Sn2Ta2O9 (C2/c, monoclinic)
functional: r2SCAN meta-GGA
shear modulus: 83 GPa
Young's modulus: 212 GPa

MgSn2F6 (Pmn21, orthorhombic)
functional: r²SCAN+rVV10
shear modulus: 23 GPa
Young's modulus: 56 GPa